Ba2CuO2F [#166], conduction-band electrons | r2SCAN with spin–orbit coupling | S at carrier concentration 1e+18 cm⁻³ and T = 900 K: -770 uV/K | S at carrier concentration 1e+19 cm⁻³ and T = 900 K: -572 uV/K | S at carrier concentration 1e+20 cm⁻³ and T = 900 K: -374 uV/K | S at carrier concentration 1e+21 cm⁻³ and T = 900 K: -184 uV/K
Ag2P2O5F2 [#15], conduction-band electrons | r2SCAN with spin–orbit coupling | S at carrier concentration 1e+18 cm⁻³ and T = 900 K: -547 uV/K | S at carrier concentration 1e+19 cm⁻³ and T = 900 K: -350 uV/K | S at carrier concentration 1e+20 cm⁻³ and T = 900 K: -166 uV/K
TlErSe2 [#166], hole transport | r2SCAN with spin–orbit coupling | S at carrier concentration 1e+18 cm⁻³ and T = 900 K: 489 uV/K | S at carrier concentration 1e+19 cm⁻³ and T = 900 K: 295 uV/K | S at carrier concentration 1e+20 cm⁻³ and T = 900 K: 127 uV/K
Bi2(SO4)(TeO3)2 [#15], conduction-band electrons | r2SCAN with spin–orbit coupling | S at carrier concentration 1e+18 cm⁻³ and T = 900 K: -772 uV/K | S at carrier concentration 1e+19 cm⁻³ and T = 900 K: -574 uV/K | S at carrier concentration 1e+20 cm⁻³ and T = 900 K: -375 uV/K | S at carrier concentration 1e+21 cm⁻³ and T = 900 K: -176 uV/K
BaTe2O6 [#63], conduction-band electrons | HSE06 with spin–orbit coupling | S at carrier concentration 1e+18 cm⁻³ and T = 900 K: -656 uV/K | S at carrier concentration 1e+19 cm⁻³ and T = 900 K: -458 uV/K | S at carrier concentration 1e+20 cm⁻³ and T = 900 K: -264 uV/K | S at carrier concentration 1e+21 cm⁻³ and T = 900 K: -96 uV/K
BaCu2GeSeS3 [#1], hole transport | HSE06 with spin–orbit coupling | S at carrier concentration 1e+18 cm⁻³ and T = 900 K: 581 uV/K | S at carrier concentration 1e+19 cm⁻³ and T = 900 K: 384 uV/K | S at carrier concentration 1e+20 cm⁻³ and T = 900 K: 196 uV/K | S at carrier concentration 1e+21 cm⁻³ and T = 900 K: 62 uV/K
Ba3TiSn2O9 [#164], hole transport | r2SCAN with spin–orbit coupling | S at carrier concentration 1e+18 cm⁻³ and T = 900 K: 838 uV/K | S at carrier concentration 1e+19 cm⁻³ and T = 900 K: 639 uV/K | S at carrier concentration 1e+20 cm⁻³ and T = 900 K: 441 uV/K | S at carrier concentration 1e+21 cm⁻³ and T = 900 K: 243 uV/K
Y3CuGeS7 [#173], hole transport | r2SCAN with spin–orbit coupling | S at carrier concentration 1e+18 cm⁻³ and T = 900 K: 712 uV/K | S at carrier concentration 1e+19 cm⁻³ and T = 900 K: 514 uV/K | S at carrier concentration 1e+20 cm⁻³ and T = 900 K: 316 uV/K | S at carrier concentration 1e+21 cm⁻³ and T = 900 K: 126 uV/K